r2SCAN run on magnesium pyrovanadate in P21/c, no. 14 finished: shear modulus = 36 GPa, Young's modulus = 94 GPa
r2SCAN run on WMo2Al in Fm-3m, no. 225 finished: shear modulus = 78.9 GPa, Young's modulus = 213 GPa
r2SCAN run on Ti2Fe2CoAl in P3m1, no. 156 finished: shear modulus = 140 GPa, Young's modulus = 343 GPa
r2SCAN run on ScPtP in Pnma finished: shear modulus = 69 GPa, Young's modulus = 179 GPa
r2SCAN run on Zr20Cd7Ga5N12 in P3m1 finished: shear modulus = 71 GPa, Young's modulus = 181 GPa
r2SCAN+rVV10 run on MgZnBeTe3 in P61, no. 169 finished: shear modulus = 23 GPa, Young's modulus = 59 GPa
r2SCAN run on lead dioxide in Pbca, no. 61 finished: shear modulus = 53 GPa, Young's modulus = 140 GPa
r2SCAN run on Ti28Au12Si2C21 in P-1, no. 2 finished: shear modulus = 82 GPa, Young's modulus = 214 GPa
r2SCAN run on VCo3Si4 in R3, no. 146 finished: shear modulus = 109 GPa, Young's modulus = 276 GPa
r2SCAN run on LiRh3Ga2 in Cmmm finished: shear modulus = 86 GPa, Young's modulus = 222 GPa
r2SCAN+rVV10 run on ordered HgTe0.8Se0.2 in R3m, no. 160 finished: shear modulus = 13 GPa, Young's modulus = 35 GPa
r2SCAN run on B19 MoIr in Pmma, no. 51 finished: shear modulus = 182 GPa, Young's modulus = 462 GPa
r2SCAN+U run on Ca7Mg2N6 in C2/m, no. 12 finished: shear modulus = 44 GPa, Young's modulus = 113 GPa
r2SCAN run on ordered W0.875Mo0.125 in Im-3m, no. 229 finished: shear modulus = 156 GPa, Young's modulus = 401 GPa
r2SCAN+rVV10 run on RbPrF4 in Pnma, no. 62 finished: shear modulus = 30 GPa, Young's modulus = 77 GPa
r2SCAN run on MgZn2Be3S6 in Pc, no. 7 finished: shear modulus = 43 GPa, Young's modulus = 110 GPa
r2SCAN run on Er4Ir7Ge6 in Im-3m, no. 229 finished: shear modulus = 109 GPa, Young's modulus = 271 GPa
r2SCAN run on Zn3(BO3)F3 in P63/m finished: shear modulus = 47 GPa, Young's modulus = 124 GPa
r2SCAN run on CoRuAlSi in Pmma finished: shear modulus = 116 GPa, Young's modulus = 298 GPa
r2SCAN run on Dy2Co2Sn in Immm, no. 71 finished: shear modulus = 39 GPa, Young's modulus = 102 GPa
r2SCAN+U run on orthorhombic perovskite scandium chromite finished: shear modulus = 107 GPa, Young's modulus = 275 GPa
r2SCAN+rVV10 run on CsYTe2 in R-3m, no. 166 finished: shear modulus = 18 GPa, Young's modulus = 46 GPa
r2SCAN+rVV10 run on In4GeTe3S in Pa-3, no. 205 finished: shear modulus = 21 GPa, Young's modulus = 52 GPa
r2SCAN run on dichromium nitride in Pbcn, no. 60 finished: shear modulus = 127 GPa, Young's modulus = 300 GPa [measured: Cr2N (hexagonal, P-31m): Young's modulus 313.8 GPa]
r2SCAN run on europium molybdate in C2/c, no. 15 finished: shear modulus = 31 GPa, Young's modulus = 80 GPa
PBEsol run on Ni3B4 in Immm, no. 71 finished: shear modulus = 85 GPa, Young's modulus = 231 GPa
r2SCAN run on Zr3Pt3In2Sb in Imm2, no. 44 finished: shear modulus = 47 GPa, Young's modulus = 126 GPa
PBEsol run on PtSi2 in Fm-3m, no. 225 finished: shear modulus = 22 GPa, Young's modulus = 63 GPa
r2SCAN run on Cu2HgO4 in P-1, no. 2 finished: shear modulus = 21 GPa, Young's modulus = 55 GPa
r2SCAN+U run on LiMg4AlV4O10 in P21/m finished: shear modulus = 120 GPa, Young's modulus = 292 GPa
r2SCAN run on ThRu3 in Cmcm, no. 63 finished: shear modulus = 63 GPa, Young's modulus = 165 GPa
r2SCAN+rVV10 run on SrAg2SiSe4 in I222, no. 23 finished: shear modulus = 17 GPa, Young's modulus = 46 GPa